[HSE06] orthorhombic intermetallic Hf2TiFe6Sn3 (Immm, orthorhombic): mixing energy relative to TiFe2Sn and HfFe2Sn in the Fm-3m structure = 8.844 meV/atom